DFT results

According to derived from a search for surface states (r2SCAN), 4H-SiC [P63mc] (remark: may differ on a face or cut of like energy) has a semilocal Eg(surface)/Eg(bulk) of 48 %.
According to r2SCAN+rVV10, Ge2SSe [Pmc2_1, no. 26] has a shear modulus of 22 GPa and a tensile modulus of 53 GPa.
At the DFT-r2SCAN level, a neutral O vacancy in La9Ni5O19 [Pmma] shows a net moment change per monovacancy (ΔM_vac) of 1.86 Bohr magnetons.
At the r2SCAN+rVV10 level, Cs2SnAs2 [Ibam] shows a crystal density of 4.52 g/cm³, a decomposition energy ΔEd (compound minus competing phases) of -42 meV atom⁻¹ and a crystal binding energy relative to isolated atoms of 2.83 eV atom⁻¹.